{"compound": "WCo4NiSi9", "space_group": "R3m", "method": "AM05", "density of states within about 0.4 eV of the Fermi level [states/eV per atom]": 0.323}
{"compound": "Sn2Si7C", "space_group": "R3m", "method": "HSE06", "theoretical band gap [eV]": 0.00}
{"compound": "SrCuPtGe2 (100) surface", "space_group": "I-4m2", "system": "12.9-Å-thick slab", "method": "PBEsol", "density of states within about 0.2 eV of the Fermi level [states/eV per atom]": 0.458}
{"compound": "Ge2Sb2SeTe4 (010) surface", "space_group": "Cm", "system": "5.9-Å-thick slab", "method": "LDA", "ionization potential [eV]": 4.74}
{"compound": "Mg3RhAg2", "system": "(101)-oriented slab, roughly 9 angstroms thick, using the ordered phase's crystallographic axes, outermost silver atoms replaced by gold", "method": "HSE12s+SOC", "theoretical band gap [eV]": 0.00}
{"compound": "HfTiMoSi6", "space_group": "P2", "system": "Ag at the Ti position (AgTi), site fraction 1/4", "method": "r²SCAN", "lattice constant a [Å]": 4.753, "lattice constant b [Å]": 6.600, "lattice constant c [Å]": 4.765, "mean distance from the doped site to its 10 nearest neighbours [Å]": 2.796, "change in volume per atom [%]": 0.806}
{"compound": "AuAg4Sn", "system": "(010) film, about 9 Å thick (on the ordered crystal's own axes), with Sb for the outermost Sn", "method": "HSE06", "theoretical band gap [eV]": 0.00}
{"compound": "Zr3S2TeSe3", "space_group": "P1", "method": "r²SCAN+D3(BJ)", "volume [Å³/atom]": 25.8}
{"compound": "zinc oxide (001) surface", "space_group": "Pbca", "system": "8.4-Å-thick slab", "method": "optB88-vdW", "electron affinity [eV]": 4.59, "measured": "ZnO (P63mc): electron affinity = 4.17 eV"}
{"compound": "ScCu3Ag2", "space_group": "R3m", "method": "PET-MAD-S 1.6 (machine-learned potential)", "remark": "doubtful: the cell and its end members may not have kept one structure", "energy of mixing from ScCu5 and ScAg5 in the F-43m structure [meV/atom]": -17.06}
{"compound": "WTiMo2Se8", "space_group": "Pmm2", "system": "neutral Mo self-interstitial (Mo_i), 24 atoms per supercell", "method": "r²SCAN", "remark": "doubtful: the average over energy may be far from the value at the Fermi level itself, and can even change the other way", "density of states within about 0.4 eV of the Fermi level [states/eV per atom]": 0.099}
{"compound": "germanium disulfide", "space_group": "Fdd2", "method": "HSEsol", "theoretical widest gap near the Fermi level [eV]": 3.506, "theoretical gap between filled and empty levels [eV]": 3.506, "measured": "GeS2 (amorphous): optical gap = 3.15 eV"}